Computed values

RPBE predicts that Cl(ads) on bare Pd(111), atomic adsorption (coverage of 0.95 nm⁻²) has a shortest Cl(adsorbate)-Pd(surface) bond length of 2.48 angstrom.
harmonic free energies on rev-vdW-DF2 gives NH₃ on Ir(211) (slab cell with a surface area of 1.09 nm²) (remark: rough, and ignores reactions) an equilibrium θ under NH₃ (10 Pa, 200 °C) of 0.9 per nm², an equilibrium θ under NH₃ (10 Pa, 300 °C) of 0.9 per nm² and an equilibrium θ under NH₃ (10 Pa, 400 °C) of 0.0 per nm².
ωB97M-V//ωB97X-D3(BJ) predicts that the fragmentation of gas-phase BF(NH₂)⁺ to NH₂⁺ and neutral BF (remark: not checked against measurements) has an E_diss at 0 K of 7.33 eV.
rev-vdW-DF2//r2SCAN+rVV10 gives the etch step (*N)2TiF2 + H2O(g) → (*N)TiF2(OH) + *NH (H2O breaking the Ti-N back bond; once the site has reacted with 1 HF; Ti in place of the reacting Si atom; the site also has a dative bond to *NH2) on β-Si₃N₄(0001) (NH₂: 6.0 nm⁻², NH: 6.0 nm⁻²) (A_cell = 1.50 nm²) (remark: r2SCAN+rVV10 missed its lab check on barriers) an activation energy from the adsorbed state of 0.55 eV, a barrier height relative to the separated reactants of 0.05 eV and a backward activation energy Ea,b of 0.23 eV.